Formula; Space group; experiment; Method; Calculated E_gap [eV]
CaS8Si2Y2; Cc; -; hybrid DFT (HSE06); 3.75
Pd4TaZn5; P4/mmm; -; DFT (r2SCAN); 0.00
FORb3; C2/c; -; hybrid DFT (HSE06); 1.54
AgI3K2; Pnma; -; hybrid DFT (HSE06); 3.75
Ca2Ir3Sn; R-3m; -; DFT (r2SCAN); 0.00
ordered Na0.5Li0.5NiF3; R3; -; hybrid DFT (HSE06); 6.26
Ru3Sc2Si3Zr; Amm2; -; DFT (r2SCAN); 0.00
Cl6InTa; R-3m; -; hybrid DFT (HSE06); 3.10
BaSr2RhO5; Immm; -; hybrid DFT (HSE06); 1.51
delafossite AgCoO2; R-3m; -; hybrid DFT (HSE06); 2.74
Mg5Si2Sn2; Cmce; -; hybrid DFT (HSE06); 0.00
MgPtRuSn; Pmmm; -; hybrid DFT (HSE06); 0.00
BiPSb; P-1; -; hybrid DFT (HSE06); 0.00
wurtzite CuI; P63mc; CuI (F-43m): band gap = 3.1 eV (approximate value); hybrid DFT (HSE06); 2.75
RbTlSbF5; Cmcm; -; hybrid DFT (HSE06); 5.40
Mg2ScCl6; P-1; -; hybrid DFT (HSE06); 1.59
AsLa2LiO6; C2/m; -; DFT (r2SCAN); 4.38
C15H13NO5; P1; -; hybrid DFT (HSE06); 3.22
Cs2NpS6Sc2; C2/m; -; r²SCAN+rVV10; 1.44
TlMgIO6; P312; -; hybrid DFT (HSE06); 1.91
Mg2NiO4Zn; P2/m; -; hybrid DFT (HSE06); 4.66
Nb3NpO12Rb2; R-3m; -; hybrid DFT (HSE06); 2.59
C10H10N5O6V; P-1; -; hybrid DFT (HSE06); 3.99
Ba8As4Br3Cl; R-3m; -; r²SCAN+rVV10; 1.31
Fe3Mn2O24P6Sb; R3; -; r²SCAN+U; 2.45
RaBiPtO6; P312; -; hybrid DFT (HSE06); 1.20
GaLa3Te6; Cmc21; -; hybrid DFT (HSE06); 1.53
N6Zn; C2; -; GW (G0W0@r²SCAN); 6.70
Ni2AuSn; Fm-3m; -; DFT (r2SCAN); 0.00
NbO6SbTi; P-1; -; hybrid DFT (HSE06); 3.44
Hf6MnP2; P-62m; -; DFT (r2SCAN); 0.00
Cu2HgO4; I41/amd; -; hybrid DFT (HSE06); 2.11